Calculated properties

formula; system; method; remark; result
Ti36Al54N10 as a non-crystalline solid; structure obtained by quenching the liquid; DFT (PBEsol); a learned potential made the glass; "typical N–N nearest-neighbor distance 2.87 Å; characteristic distance from N to its nearest Ti neighbour 2.00 Å; characteristic distance from N to its nearest Al neighbour 2.06 Å; typical Ti–Ti nearest-neighbor distance 2.78 Å; characteristic distance from Ti to its nearest Al neighbour 2.68 Å; typical Al–Al nearest-neighbor distance 2.62 Å"
amorphous Ta72Al18N10; melt-quenched; DFT (PBEsol); a learned potential made the glass; "typical N–N nearest-neighbor distance 3.52 Å; characteristic distance from N to its nearest Al neighbour 3.35 Å; characteristic distance from N to its nearest Ta neighbour 2.09 Å; typical Al–Al nearest-neighbor distance 2.68 Å; characteristic distance from Al to its nearest Ta neighbour 2.66 Å; typical Ta–Ta nearest-neighbor distance 2.73 Å"
Ta45Al30N25 as a non-crystalline solid; structure obtained by quenching the liquid; DFT (PBEsol); a learned potential made the glass; "typical N–N nearest-neighbor distance 2.79 Å; characteristic distance from N to its nearest Al neighbour 2.07 Å; characteristic distance from N to its nearest Ta neighbour 2.07 Å; typical Al–Al nearest-neighbor distance 2.64 Å; characteristic distance from Al to its nearest Ta neighbour 2.72 Å; typical Ta–Ta nearest-neighbor distance 2.83 Å"
Mo36Si54N10 as a non-crystalline solid; structure obtained by quenching the liquid; DFT (PBEsol); a learned potential made the glass; "typical N–N nearest-neighbor distance 2.77 Å; characteristic distance from N to its nearest Mo neighbour 2.13 Å; characteristic distance from N to its nearest Si neighbour 1.77 Å; typical Mo–Mo nearest-neighbor distance 2.84 Å; characteristic distance from Mo to its nearest Si neighbour 2.45 Å; typical Si–Si nearest-neighbor distance 2.47 Å"